Simulation summary

- C7H12CuN5S3 (P2_1/m): r2SCAN+rVV10 shifted to the HSE06 gap principal index of refraction at λ = 589 nm with vibration direction 30° from c 1.69, refractive index at 589 nm for light polarized along b 1.92, real part of the refractive index at 589 nm with the electric field 41° off the a axis 2.05
- Bi2O3 (Fdd2): r2SCAN shifted to the HSE06 gap refractive index along the a axis at 589 nm 2.57, refractive index at 589 nm for light polarized along b 2.67, refractive index n in the crystallographic c direction at λ = 589 nm 2.45 [measured: Bi2O3 (monoclinic, P21/c): refractive index = 2.45 (at 589 nm, only one index listed)]
- C9H13N4NdO9 (P-1): r2SCAN+rVV10 shifted to the HSE06 gap real part of the refractive index at 589 nm with the electric field 35° off the a axis 1.58, principal index of refraction at λ = 589 nm with vibration direction 30° from c 1.91, real part of the refractive index at 589 nm with the electric field 55° off the a axis 1.98
- Ra3PbSe4 (Cmmm): r2SCAN shifted to the HSE06 gap with spin–orbit coupling refractive index along the a axis at 589 nm 2.78, refractive index at 589 nm for light polarized along b 2.79, refractive index n in the crystallographic c direction at λ = 589 nm 2.90